Computed values

Mg2Sn3O8 (C2/m) / r²SCAN shifted to the HSE06 gap / refractive index n at 589 nm for polarisation normal to (100): 1.81 / index of refraction for b-polarized light (589 nm): 1.86 / n (E ∥ c, λ = 589 nm): 1.87